Compound & Case & Theory & Remark & Result \\
\hline
a-Si$_3$N$_4$ with 4.3 NH$_2$/nm² and 4.3 NH/nm² & reaction [C4H6O2]H* + RuO4 → [C4H6O2]ORuO2(OH)* at a full inhibitor layer of butanoic acid (bound by nPrCOOH + NH2* → C4H7O2* + NH3; 4.3 per nm²), less one molecule per cell,, 1.16 nm² periodic slab, gas held at 10 Pa & transition-state theory on r2SCAN+rVV10 & not checked against measurements; its edge-sharing tetrahedra may be unusually reactive; one patch of a glass that a learned potential made; the slab has a lower form; with estimated vibrations & log10 of the net rate per site in s⁻¹, ignoring competing reactions (150 °C) -6.0; log10 of the net rate per site in s⁻¹, ignoring competing reactions (250 °C) -4.7; log10 of the net rate per site in s⁻¹, ignoring competing reactions (350 °C) -4.0 \\
clean (0001) facet of Ru & reaction Hf(NEtMe)4 → Hf(NEtMe)3* + NEtMe* (Hf(NEtMe)4 = tetrakis(ethylmethylamido)hafnium) at a full inhibitor layer of (dimethylamino)trimethylsilane (bound by SiMe3(NMe2) → SiC5H14N* + ½ H2; 1.9 per nm²), 1.57 nm² periodic slab, gas held at 10 Pa & transition-state theory on optB88-vdW//r2SCAN+rVV10 & not checked against measurements; from a constrained structure, not a true saddle; the inhibitors move aside, over an unknown barrier; the product can fall back, so it assumes a further step that takes 1 s; with estimated vibrations & log10 of the net rate per site in s⁻¹, ignoring competing reactions (150 °C) -28.8; log10 of the net rate per site in s⁻¹, ignoring competing reactions (250 °C) -27.2; log10 of the net rate per site in s⁻¹, ignoring competing reactions (350 °C) -26.1 \\
amorphous SiO$_2$ surface with an OH density of 4.1 nm⁻² & reaction [C8H11O2Si]* + Mo(CO)6 → [C8H11O2Si]Mo(CO)5* + CO at a full inhibitor layer of trimethoxy(phenyl)silane (bound by SiPh(OMe)3 + H* → SiC8H11O2* + CH4O; 2.1 per nm²), less one molecule per cell,, 1.45 nm² periodic slab, gas held at 10 Pa & transition-state theory on HSE06-D3(BJ)//r2SCAN+rVV10 & not checked against measurements; one patch of a glass that a learned potential made; the reference layer relaxed to a lower form; the slab has a lower form; with estimated vibrations & log10 of the net rate per site in s⁻¹, ignoring competing reactions (150 °C) -12.3; log10 of the net rate per site in s⁻¹, ignoring competing reactions (250 °C) -10.0; log10 of the net rate per site in s⁻¹, ignoring competing reactions (350 °C) -8.4 \\
amorphous HfO$_2$ surface with an OH density of 6.7 nm⁻² & reaction [C2H2N3]* + Hf(NMe2)4 → NMe2* + [C2H2N3]Hf(NMe2)3* (Hf(NMe2)4 = tetrakis(dimethylamido)hafnium) at a full inhibitor layer of 1,2,4-triazole (bound by triazole + OH* → C2H2N3* + H2O; 4.2 per nm²), less one molecule per cell,, 1.19 nm² periodic slab, gas held at 10 Pa & transition-state theory on ωB97M-V//r2SCAN+rVV10 & not checked against measurements; from a constrained structure, not a true saddle; one patch of a glass that a learned potential made; the product can fall back, so it assumes a further step that takes 1 s; with estimated vibrations & log10 of the net rate per site in s⁻¹, ignoring competing reactions (150 °C) -10.0; log10 of the net rate per site in s⁻¹, ignoring competing reactions (250 °C) -12.0; log10 of the net rate per site in s⁻¹, ignoring competing reactions (350 °C) -13.4 \\
clean (110) facet of W & reaction MoCl5 → MoCl4* + Cl* at a full inhibitor layer of benzaldehyde (bound by benzaldehyde → C7H5O* + ½ H2; 2.0 per nm²), 1.48 nm² periodic slab, gas held at 10 Pa & transition-state theory on rev-vdW-DF2//r2SCAN+rVV10 & not checked against measurements; an unconfirmed saddle; other bonds change too; the inhibitors move aside, over an unknown barrier; the product can fall back, so it assumes a further step that takes 1 s; with estimated vibrations & log10 of the net rate per site in s⁻¹, ignoring competing reactions (250 °C) -9.4; log10 of the net rate per site in s⁻¹, ignoring competing reactions (400 °C) -8.8; log10 of the net rate per site in s⁻¹, ignoring competing reactions (550 °C) -9.7 \\
clean TiN(100) & reaction RuO4 → RuO3* + O* at a full inhibitor layer of trimethoxy(phenyl)silane (bound by SiPh(OMe)3 → SiC8H11O2* + CH3O*; 1.1 per nm²), less one molecule per cell,, 1.78 nm² periodic slab, gas held at 10 Pa & transition-state theory on rev-vdW-DF2//r2SCAN+rVV10 & not checked against measurements; an unconfirmed saddle; other bonds change too; with estimated vibrations & log10 of the net rate per site in s⁻¹, ignoring competing reactions (150 °C) 4.3; log10 of the net rate per site in s⁻¹, ignoring competing reactions (250 °C) 4.3; log10 of the net rate per site in s⁻¹, ignoring competing reactions (350 °C) 4.2 \\
clean (111) facet of Cu & reaction HfCl4 → HfCl3* + Cl* at a full inhibitor layer of ethanol (bound by EtOH → C2H5O* + ½ H2; 4.7 per nm²), less one molecule per cell,, 1.48 nm² periodic slab, gas held at 10 Pa & transition-state theory on optB88-vdW//r2SCAN+rVV10 & not checked against measurements; includes a rearrangement of the surface; the inhibitors move aside, over an unknown barrier; the product can fall back, so it assumes a further step that takes 1 s; with estimated vibrations & log10 of the net rate per site in s⁻¹, ignoring competing reactions (150 °C) -3.9; log10 of the net rate per site in s⁻¹, ignoring competing reactions (250 °C) -3.0; log10 of the net rate per site in s⁻¹, ignoring competing reactions (350 °C) -2.4 \\
amorphous Al$_2$O$_3$ surface with an OH density of 7.2 nm⁻² & reaction [C2H3O2]* + Mo(cht)(CO)3 → [C2H3O2]Mo(cht)(CO)2* + CO (Mo(cht)(CO)3 = tricarbonyl(cycloheptatriene)molybdenum) at a full inhibitor layer of acetic acid (bound by AcOH + OH* → C2H3O2* + H2O; 5.4 per nm²), less one molecule per cell,, 1.11 nm² periodic slab, gas held at 10 Pa & transition-state theory on optB88-vdW//r2SCAN+rVV10 & not checked against measurements; from a constrained structure, not a true saddle; one patch of a glass that a learned potential made; the reference layer relaxed to a lower form; the slab has a lower form; with estimated vibrations & log10 of the net rate per site in s⁻¹, ignoring competing reactions (150 °C) -11.7; log10 of the net rate per site in s⁻¹, ignoring competing reactions (250 °C) -9.9; log10 of the net rate per site in s⁻¹, ignoring competing reactions (350 °C) -8.6 \\